Computed values

We ran r2SCAN on an In atom (bonded to 5 O at 2.09 to 2.18 Å) in amorphous In-Zn-O with In:Zn = 5:1 (non-defective cell, melt-quench realization 3) (remark: such values missed their lab check, which had only other elements; a learned potential made the glass) and found that its ¹¹⁵In quadrupolar coupling constant C_Q is 211 MHz and its EFG asymmetry parameter η is 0.58.
When the band of the Si-O stretch of O bonded to Ga and Si (mixed with the Ga-O stretch of O bonded to Ga and Si; one mode per cell) at the reacting site before the step O-SiH2(NHtBu)* + H2O → O-SiH2(OH)* + tBuNH2 (earlier: SiH2(NHtBu)2 binds at O-H and loses NHtBu as tBuNH2) on a-InGaZnO4 with 6.9 surface OH sites per nm² (1.2 nm² supercell) is calculated with r2SCAN+rVV10 (remark: one small patch, and a learned potential made the glass), the mean length of the bonds involved in the stretch is 1.622 Å, the longitudinal interatomic force constant (Cartesian IFC) of the bond is 27.9 eV/Å² and the participation of the named motion in the band is 72 %.
When C* on Rh(211) with 16.9 pre-adsorbed O* per nm² (1.07 nm² surface supercell) is calculated with rev-vdW-DF2 (remark: the surface itself rearranges; the layer has a lower arrangement that the search missed; may include a further rebuilding of the surface; the layer is metastable), the closest C(ads)–Rh(surf) contact is 1.91 Å.
We ran RPBE//rev-vdW-DF2 on an atom of iodine bound to the silicon-terminated (10-12) face of TaSi2 already covered with 7.9 bromine atoms per square nanometer (1.53 nm² surface supercell) (remark: the same calculation in rev-vdW-DF2 missed its lab check on clean surfaces; the surface itself rearranges; the layer rearranges into a higher form than its reference, and a lower one may exist; an adsorbed state may be short-lived; the layer has a lower arrangement that the search missed; may include a further rebuilding of the surface) and found that its adsorption energy, with more negative values meaning stronger binding is -0.74 eV and its adsorption energy penalty vs. the clean surface (positive = weaker binding) is 1.29 eV.
When silicon substituting for yttrium next to germanium substituting for yttrium (Si_{Y}–Ge_{Y}) in bixbyite Y2O3 (charge 0, Y position with CN 6 and d(Y–O) = 2.25–2.33 Å, plus Y position with CN 6 and d(Y–O) = 2.28 Å) is calculated with r2SCAN (remark: such values missed their lab check), the ΔEB(O 1s) w.r.t. perfect bulk (initial-state approx., 1 atom, 1.6 Å from defect center) is 0.05 eV, the ΔEB(O 1s) w.r.t. perfect bulk (initial-state approx., 1 atom, 1.7 Å from defect center) is 0.05 eV, the ΔEB(O 1s) w.r.t. perfect bulk (initial-state approx., 1 atom, 2.4 Å from defect center) is 0.83 eV, the ΔEB(O 1s) w.r.t. perfect bulk (initial-state approx., 1 atom, 2.6 Å from defect center) is 0.62 eV, the ΔEB(O 1s) w.r.t. perfect bulk (initial-state approx., 1 atom, 3.0 Å from defect center) is 0.26 eV and the ΔEB(O 1s) w.r.t. perfect bulk (initial-state approx., 1 atom, 3.3 Å from defect center) is -0.68 eV.
When a surface Si atom (bonded to 3 Si, and to C of the adsorbate; 1.8 Å below the adsorbate-free surface's top heavy atom) beside reacted AlHMe2 (split into CH4AlCl (with Cl from the slab, on Cl) and CH3 (on Si)) on chlorine-passivated Si(100)-2×1 surface with a single Cl on every dimer atom (surface coverage 0.85 nm⁻²) is calculated with r2SCAN ΔSCF on r2SCAN+rVV10 geometries (remark: its lab check passed, but had no case like this; other products may be lower), the Si 2p3/2 core-level binding energy (CLBE, from the surface's pre-adsorption vacuum level, aligned to one measured peak) is 105.21 eV, the Si 2p3/2 relative binding energy (substrate line set to zero) is 0.29 eV, the ΔBE_initial(Si 2p3/2) vs. substrate peak is 0.06 eV and the core-hole screening contribution to the Si 2p3/2 BE shift relative to the substrate signal is 0.23 eV.
We ran HSE06 ΔSCF on r2SCAN+rVV10 geometries on a surface Zr atom (bonded to 7 O, and to F of the adsorbate; 1.7 Å below the adsorbate-free surface's top heavy atom) beside intact adsorbed BF3 on monoclinic ZrO2(-111) hydroxylated to 4.5 bridged OH groups/nm² (surface coverage 0.75 nm⁻²) (remark: its lab check passed, but had no case like this; its calibration, in a metal, may not carry over; a bond of the surface opens; less sure for a transition metal in a compound) and found that its Zr 3d5/2 core-level binding energy (CLBE, from the surface's pre-adsorption vacuum level, aligned to one measured peak) is 186.47 eV.
We ran r2SCAN on an O atom (bonded to 1 In, 1 Ga and 1 Zn; 2.68 Å from the defect) at interstitial H (charge -1; as a hydroxyl; nearest metals Ga at 2.6 Å, Ga at 2.7 Å, In at 2.7 Å, In at 2.8 Å and In at 3.2 Å) in amorphous oxide with a metal composition of In:Ga:Zn = 3:1:1 (remark: not checked against measurements; a learned potential made the glass; metals trap two of the electrons, and in HSE06 such forms are almost never as stable as charge +1; without the cell's charged background, about 0.2 eV higher per unit of positive charge; with the core hole its sign may differ) and found that its O 1s BE shift (initial state only) vs. mean O BE of the defect-free film is -0.34 eV and its initial-state chemical shift of the O 1s XPS binding energy from the same atom's defect-free value is -0.35 eV.
When gaseous Sc(C5H4SiMe3)3 (C5H4SiMe3 has SMILES C[Si](C)(C)c1cc[cH-]c1) (from the crystal with space group Pbca, 8 formula units per primitive cell, hypothetical packing copied from the Lu analogue) is calculated with rev-vdW-DF2, the dipole moment is 0.03 D and the ⟨Sc–C⟩ is 2.583 Å.
When (CH3)3CNH2* → CH3C(CH2)(CH3)NH2* + H* on Mo(110) precovered with 10.7 F/nm² (1.12 nm² surface supercell) is calculated with harmonic transition-state theory on r2SCAN+rVV10//rev-vdW-DF2 (remark: the same calculation in rev-vdW-DF2 missed its lab check on clean surfaces' barriers; the layer has a lower arrangement that the search missed; the layer rearranges into a higher form than its reference, and a lower one may exist; any barrier to entering the layer is left out; may be too fast, as any rise to the separated fragments isn't counted), the log10 of the reactive sticking probability at 300 °C, assuming no blocking by the layer is 0.0.
When the band of the Al-Cl stretch of Cl bonded to Al (one mode per cell) at the reacting site before the step MoCl4* → MoCl3* + Cl* (earlier: MoCl5 dissociates at its bond to Cl) on clean Al(111) surface (1.1 nm² supercell) is calculated with PBEsol, the mean length of the bonds involved in the stretch is 2.177 Å.
We ran HSE06 on an added S atom (bonded to 1 H at 1.33 Å and 1 Si at 2.13 Å with an angle of 93°; 0.4 Å into the amorphous Si4O5N2 from the interface) at a Si dangling bond (backed by three Si, a model of the Pb1 centre) with added SH (charge 0; 0.4 Å into the Si from the interface) in a stack of Si4O5N2/Si(001) (remark: one small model of the interface) and found that its IAO partial charge on S in the ground state is -0.17 e.
When P on Al's site in luzonite Ga3AlAs4 (P-43m) (an ordered alloy) is calculated with DD-RSH-CAM, the maximum stable charge state, q_max is 2 e.
We ran rev-vdW-DF2 on the reaction HCOOH* → COOH* + H* on Ir(111) precovered with 1.9 (Cp) per nm² (1.61 nm² cell) (remark: not checked against measurements; the layer has a lower arrangement that the search missed) and found that its reaction energy for separately adsorbed reactants and products is -0.86 eV.
When H elimination from the cod ligand, Cu(hfac)(cod)* → Cu(cyclo[CH2CH2CHCHCH2CHCHCH])(hfac)* + H*, on Al-terminated θ-CuAl2(001) at a CH3CH(CH2)CH3 precoverage of 1.6 nm⁻² (1.83 nm² cell, cod: 1,5-cyclooctadiene, hfac: hexafluoroacetylacetonate) is calculated with harmonic transition-state theory on rev-vdW-DF2 (remark: this method missed its lab check on clean surfaces' barriers; the layer has a lower arrangement that the search missed; may be too fast, as any rise to the separated fragments isn't counted), the log10 of the reactive sticking probability at 300 °C, assuming no blocking by the layer is 0.0.
When Nb6 adsorbed on single-layer 1T-PtSe2 (lowest total energy among the structures sampled, no cluster-surface reaction) is calculated with rev-vdW-DF2 (remark: the same calculation in r2SCAN+rVV10 missed its lab check; a much lower form may have been missed; a larger cell may hold a lower, longer shape; rests on an intact structure that is metastable against reacting with the surface; the program warned about an electronic state; the flat form isn't level), the Eb/n relative to isolated gas-phase atoms (positive = bound) is 5.35 eV.
We ran HSE06 on r2SCAN geometries on an O atom (neighbours Ga at 2.01 Å (which has 4 O), Zn at 2.07 Å (4 O), In at 2.18 Å (4 O), In at 2.25 Å (6 O); 1.93 Å from the defect) at an O vacancy with one H 4.2 Å away (charge -1; as H on metal; the missing O was bonded to 2 In and 2 Ga; the metals nearest to the vacant site are In at 1.6 Å, Zn at 1.8 Å, Ga at 1.9 Å, Ga at 3.1 Å and Ga at 3.6 Å) in amorphous In-Ga-Zn oxide (In:Ga:Zn = 2:3:1) (remark: such values missed their lab check; a learned potential made the glass; it may ionize in a larger cell; metals trap two of the electrons, and in HSE06 such forms are almost never as stable as charge +1) and found that its electric quadrupole coupling constant C_Q of the O-17 nucleus is 2.54 MHz and its EFG asymmetry parameter η is 0.19.
We ran ωB97M-V/C-PCM//B3LYP-D4 with no outer waters and a literature proton hydration energy on the proton dissociation step [Cu(C2H3N3)2(H2O)3]^2+ <=> [Cu(C2H2N3)(C2H3N3)(H2O)3]^+ + H^+ in water (ligand, in any protonation state: 1,2,4-triazole) (remark: the same calculation in ωB97M-V/SMD missed its lab check) and found that its pKa (25 °C) is 1.2.
We ran HSE06-D3(BJ) on r2SCAN+rVV10 geometries on a parallel bilayer of CdI2-type ZnBr2 on SnS2 midway between AbC AbC and AbC BcA stacking (stacking order: bottom → top, anions: uppercase, in-plane lattices: strained to match) (remark: not checked against measurements) and found that its electrostatic potential offset between vacuum plateaus (top minus bottom) is 59.5 mV.
When an O atom (bonded to 2 Ga and 1 Zn at 1.77 to 2.14 Å) in amorphous Ga-Zn oxide (Ga:Zn = 1:1) (defect-free, quenched sample 4) is calculated with HSE06 on r2SCAN geometries (remark: such values missed their lab check; a learned potential made the glass), the electric quadrupole coupling constant C_Q of the O-17 nucleus is -5.20 MHz.
We ran rev-vdW-DF2 on surface decomposition of CH3CH(CH3)CH3* to CH3CH(CH2)CH3* + H* on the Al termination of NiAl(100) (remark: this method missed its lab check) and found that its Ea from the adsorbed reactant is 1.01 eV and its transition-state energy referenced to the vapor-phase reactant is 0.63 eV.
We ran LAK on r2SCAN geometries on an O atom (bonded to 1 In and 2 Ga; 3.42 Å from the defect) at an O vacancy (charge +2; the missing O was bonded to 1 In, 1 Ga and 2 Zn; nearest metals Ga at 2.2 Å, Zn at 2.2 Å, Zn at 2.3 Å, In at 2.5 Å and Zn at 2.9 Å) in amorphous oxide with a metal composition of In:Ga:Zn = 1:3:6 (remark: such values missed their lab check; a learned potential made the glass) and found that its electric quadrupole coupling constant C_Q of the O-17 nucleus is 4.07 MHz.
We ran PBEsol on W randomly substituted for Ta in Ta (Im-3m) (defect-to-lattice-site ratio 25.0:100) and found that its density of states at the Fermi level is 1.0 states/(eV atom).
We ran PBEsol on r2SCAN geometries on K migration by the vacancy mechanism in Ti2AlN (P63/mmc) (on Al's site, paired with a vacancy of Al) (remark: the same calculation in r2SCAN missed its lab check; diffusion in real samples may be far faster) and found that its Q with thermal equilibrium vacancies (relative to bulk Al) is 3.55 eV.
When V_Si near the Si3N4/Si(001) interface (Si region, 9.3 Å from interface no. 1, 4 Si in the site's first coordination shell, εF at the Si valence band top, atoms exchanged with elemental Si) is calculated with HSE06 (remark: one site in one model; the defect moves or rebonds away from this site; not checked against measurements), the defect formation energy E_f for q = -1 is 4.73 eV.
We ran HSE06 on r2SCAN geometries on a Zn atom (neighbours O at 1.86, 1.94, 2.19 and 2.26 Å; nearest metal Zn at 2.84 Å; 2.59 Å from the defect) at interstitial H (charge +1; as a hydroxyl; nearest metals Zn at 2.5 Å, Ga at 2.5 Å, Zn at 2.5 Å, Zn at 2.6 Å and Zn at 2.7 Å) in amorphous Ga-Zn oxide (Ga:Zn = 1:5) (remark: such values missed their lab check; a learned potential made the glass) and found that its C_Q(⁶⁷Zn) is -40.1 MHz and its EFG asymmetry parameter η is 0.80.
We ran DD-PBE0 on HSE06 geometries on lanthanum substituting for hafnium next to carbon substituting for oxygen (La_{Hf}–C_{O}) in monoclinic HfO2 (charge -2, spin 1/2, on the O site with 4 Hf at a mean 2.20 Å, about C1 symmetry, nucleus: O with 4 Hf at 2.09 to 2.34 Å, 2.65 Å from the atom with the most spin) (remark: the sign means little, as η is near 1) and found that its ¹⁷O NQCC is -0.86 MHz.
We ran optB86b-vdW on r2SCAN geometries on vacancy-mediated potassium diffusion in Ti (P63/mmc) (substitutional on the Ti site, paired with V_Ti) (remark: not checked against measurements; a structure wasn't relaxed in its final electronic state) and found that its Em (3D) is 1.26 eV, its highest transition-state energy among the impurity hops, referenced to the ground-state impurity–vacancy complex is 1.27 eV and its solute–vacancy binding energy (positive = attractive) is 1.11 eV.
We ran PBEsol on the band of the O-H stretch of weakly hydrogen-bonded OH bonded to Si (the lower in wavenumber of 2 such; one mode per cell) at the reacting site before the step O-HfI3* + NH3 → O-HfI2(NH2)* + HI (earlier: HfI4 binds at O-H and loses I as HI) on hydroxylated (101) face of α-cristobalite SiO2 with 4.9 OH nm⁻² present as single silanols (1.6 nm² supercell) (remark: not checked against measurements) and found that its per-cell infrared absorption intensity for light polarized normal to the surface is 150 km/mol.
We ran harmonic transition-state theory on rev-vdW-DF2 on the reaction AlH(CH3)2* → AlH(CH3)* + CH3* on Al-terminated γ-TiAl(110) precovered with 4.4 N(CH3)2 per nm² (1.37 nm² cell) (remark: this method missed its lab check on clean surfaces' barriers; the layer rearranges into a higher form than its reference, and a lower one may exist; an adsorbed state may be short-lived; only an estimate, as no saddle converged; further bonds break past the saddle) and found that its lg(k_fwd/s⁻¹) at 200 °C is 6.0, its lg(k_fwd/s⁻¹) at 300 °C is 7.1 and its lg(k_fwd/s⁻¹) at 400 °C is 7.8.
We ran PBEsol at r2SCAN's lattice on gallium substituting for aluminum next to carbon substituting for nitrogen (Ga_{Al}–C_{N}) in AlN (charge -1, C3v symmetry, atom: the defect's C, with 3 Al and 1 Ga as neighbours) and found that its highest single-atom vibrational wavenumber with all other atoms frozen is 763 cm^-1.
When one C guest atom on free-standing monolayer 1H-MoS2 with a top-and-bottom pair of V_S (closest possible) is calculated with transition-state theory on HSE06-D3(BJ) on r2SCAN+rVV10 geometries (remark: not checked against measurements; only between two bound sites, not for getting free; rough, by a factor of ten or more; no tunnelling), the log₁₀ of the rate in s⁻¹ of crossing the membrane's permeation barrier from the landing site (T = 25 °C) is 6.5 and the log₁₀ of the rate in s⁻¹ of crossing the membrane's permeation barrier from the landing site (T = 400 °C) is 10.2.